First-principles data

wurtzite aluminium nitride (P6<sub>3</sub>mc), substitutional vanadium impurity at the Al site, charge +1, spin 1/2, about Cs symmetry, nucleus: Al with 4 N at 1.88 to 1.93 Å, 3.13 Å from the atom with the most spin, mean of 2 alike
functional: HSE06 hybrid DFT
remark: sensitive to the k-mesh; the isotropic part lacks core polarization
a<sub>iso</sub>(²⁷Al): 9.72 MHz
²⁷Al anisotropic hyperfine constant b (A∥ = a + 2b): 1.17 MHz

α-aluminium oxide (R-3c), Hf–Zr complex (Hf<sub>Al</sub>–Zr<sub>Al</sub>), charge +1, spin 1/2, about C3 symmetry, nucleus: Al with 6 O at 1.81 to 1.99 Å, 2.93 Å from the atom with the most spin, mean of 3 alike
functional: DD-PBE0 on HSE06 geometries
remark: the isotropic part lacks core polarization
a<sub>iso</sub>(²⁷Al): 3.26 MHz
²⁷Al anisotropic hyperfine constant b (A∥ = a + 2b): 0.43 MHz